Calculated properties

r2SCAN gives GaCrV₃Se₈ [No. 160] (at T = 300 K) a frequency below which phonons contribute 50% of κL in 100 nm grains of 54 1/cm and a frequency below which phonons contribute 90% of κL in 100 nm grains of 96 1/cm. r²SCAN+rVV10 gives Ca₂Al₂Se₅ [No. 164] an rms vibrational amplitude of calcium in the c direction at 298 K of 0.110 angstrom, a square root of the mean-square displacement (MSD) of Ca along an axis normal to c at 298 K of 0.101 angstrom, an rms vibrational amplitude of aluminum in the c direction at 298 K of 0.105 angstrom, a square root of the mean-square displacement (MSD) of Al along an axis normal to c at 298 K of 0.103 angstrom, an rms vibrational amplitude of selenium in the c direction at 298 K of 0.103 angstrom and a square root of the mean-square displacement (MSD) of Se along an axis normal to c at 298 K of 0.105 angstrom. r²SCAN+rVV10 predicts that ordered SrSe₀.₅S₀.₅ [No. 166] has an rms vibrational amplitude of strontium in the c direction at 298 K of 0.093 angstrom, a square root of the mean-square displacement (MSD) of Sr along an axis normal to c at 298 K of 0.093 angstrom, an rms vibrational amplitude of selenium in the c direction at 298 K of 0.092 angstrom, a square root of the mean-square displacement (MSD) of Se along an axis normal to c at 298 K of 0.093 angstrom, an rms vibrational amplitude of sulfur in the c direction at 298 K of 0.094 angstrom and a square root of the mean-square displacement (MSD) of S along an axis normal to c at 298 K of 0.094 angstrom. r2SCAN predicts that scheelite-type LuVO4 [I41/a] has a mean CLTE (1000 K) of 8.3 10⁻⁶/K and a mean CLTE (1300 K) of 8.3 10⁻⁶/K.